Computed values

* vacuum-separated Hf<sub>0.5</sub>Zr<sub>0.5</sub>O<sub>2</sub> (001) slab containing 12 cation planes and constructed from the non-centrosymmetric orthorhombic structure (space group Pca2_1), P<sub>s</sub> along c, interleaved Hf and Zr atomic layers, each surface carrying 2 H<sub>2</sub>O and the positive one donating 1 H⁺ to the negative one, counts per 26 Å² cell: one-shot HSE06 on r²SCAN+rVV10 orbitals and geometries (remark: not checked against measurements; sensitive to the arrangement of H; the k-mesh can miss a band edge) electron affinity of the P+ face measured from the bulk E<sub>C</sub> 1.17 eV, bulk-based EA of the negatively polarized surface 0.16 eV
* vacuum-separated ZrO<sub>2</sub> (001) slab containing 12 cation planes and constructed from the non-centrosymmetric orthorhombic structure (space group Pca2_1), polar along c, added OH⁻/H⁺ ion pairs at 1 per 27 Å² cell, anion on the positive face and cation on the negative: r²SCAN+rVV10 (remark: not checked against measurements; sensitive to the arrangement of H; the k-mesh can miss a band edge) electron affinity of the P+ face measured from the bulk E<sub>C</sub> 2.52 eV, bulk-based EA of the negatively polarized surface 2.16 eV